Computed values

DFT (r2SCAN) predicts that Y₂Ga₂Se(112̄0) surface (space group R3̄m) (4.1 Å film) has a density of states within about 0.2 eV of the Fermi level of 0.536 states/eV per atom.